First-principles data

Crystal & Case & Method & Remark & (+1/0) charge transition level above the VBM of amorphous InGa₃Zn₂O₈ [eV] \\
\hline
V_O complex with 2 N replacing 2 neighboring O, near the a-HfO₂/a-InGa₃Zn₂O₈ interface & 0.2 Å into the amorphous HfO2 from interface 1 & r²SCAN & one site in one model; a metastable level in HSE06; the glass itself may hold the carrier; the same calculation in HSE06 missed its lab check & 1.04 \\
V_O with 2 added H near the a-Al₂O₃/a-InGa₃Zn₂O₈ interface & 0.7 Å into the amorphous Al2O3 from interface 1 & r²SCAN & one site in one model; a metastable level in HSE06; includes a wider rearrangement of the stack; the same calculation in HSE06 missed its lab check & 0.68 \\